First-principles data

Formula	Space group	System	Theory	Remark	Result	measured
InGa2N3	Imm2	-	MACE-MPA-0+D3(BJ) (machine-learned potential)	-	formation energy -0.41 eV per atom	-
Hf3Fe2Si3	Cmcm	-	DFT (PBE)	-	formation energy -0.77 eV per atom	-
ordered W0.5Mo0.5S2	Pmma	at 4 GPa	PBE+D3(BJ)	-	mean electron effective mass 0.55 electron masses	-
ordered Ge1.5Si1.5N4	C2	+1.2% biaxial strain in the (010) plane	DFT (PBE)	doubtful	hole mass (harmonic mean over directions) 1.450 m_e	-
Al3BN4	Pm	-	PET-MAD-S 1.6 (machine-learned potential)	-	volume 9.2 Å³ per atom	-
tetragonal MoGe2	-	+1% biaxial strain in the (001) plane	DFT (PBE)	-	density of states within about 0.2 eV of the Fermi level 0.240 states/eV per atom; mean Fermi velocity 3.766 10⁵ m/s; energy relative to the unstrained cell 3.160 meV/atom; mean in-plane stress, positive in tension 3.509 GPa	-
NbWV2O8	Cmm2	-	LAK	-	computed band gap 0.00 eV	-
MnS	Cmc2_1	+1.5% uniaxial strain along [100]	DFT-LDA	-	net magnetic moment 0.00 μB per atom	-
MgScGaO4	R3m	-1.6% biaxial strain in the (0001) plane	DFT (PBEsol)	doubtful	hole mass (harmonic mean over directions) 1.496 m_e	-
ordered Cd0.5Zn0.5S	R3m	-1% biaxial strain in the (10-10) plane	DFT (PBEsol)	-	lowest optical phonon at the zone centre (negative if imaginary) 51.36 cm⁻¹	-
ordered Sn0.8Si0.2Se2	P-3m1	-	optB88-vdW	doubtful: the gap is so narrow that the bands may be inverted	mean electron effective mass 0.35 electron masses	-
MgGeO3	R32	+0.8% biaxial strain in the (11-20) plane	r2SCAN meta-GGA	-	lattice constant a 5.014 Å; lattice constant c 13.46 Å; density 4.962 g/cm³; mean distance to the nearest neighbour 1.929 Å; shortest distance from Mg to its first shell of neighbours 1.975 Å; longest distance from Mg to its first shell of neighbours 2.196 Å	unstrained MgGeO3 (ilmenite, R-3): density = 4.97 g/cm³
NaLiNb2O6	R3	+2.25% shear strain between [0001] and [1-100]	GLLB-SC	-	computed band gap 5.53 eV	-
GaBN2	P-6m2	-	GW (G₀W₀@PBE)	-	computed smallest direct gap 3.141 eV	-
Al4P2NSb	Pmm2	-	DFT (PBEsol)	without LO-TO splitting	highest zone-center phonon frequency 631 cm⁻¹	-
Na2HCl	P4/mbm	-	WC	-	hole mass (harmonic mean over directions) 1.051 m_e	-
In4V2O7	P-3m1	-	PET-MAD-S 1.6 (machine-learned potential)	without LO-TO splitting	highest zone-center phonon frequency 870 cm⁻¹	-
WTiO4	Cmmm	-	CHGNet 0.3.0 (machine-learned potential)	doubtful: it relaxed to a cell whose proportions differ from the given one's by over 8%	lowest optical phonon at the zone centre (negative if imaginary) -185.8 cm⁻¹	-
MnO2	P4_2nm	-	PBE+U	-	net magnetic moment 0.00 μB per atom	-
Ag3Cu3Sn2	Pm	+2% uniaxial strain along [001], other dimensions held	DFT (PBE)	-	density of states within about 0.2 eV of the Fermi level 0.264 states/eV per atom; energy relative to the unstrained cell 2.288 meV/atom; uniaxial stress, positive in tension 1.973 GPa	-
Y2PbZrO6	R32	-	DFT (PBEsol)	-	volume 14.6 Å³ per atom	-
Sn6SSe2Te3	C2/m	+2% biaxial strain in the (001) plane	DFT (PBEsol)	-	computed band gap 0.00 eV	-
Zn4SSeTe2	R3m	-	DFT (PBE)	-	formation energy -0.56 eV per atom	-
CsCoP3O9	P1	-	PBE+U	-	formation energy -2.53 eV per atom	-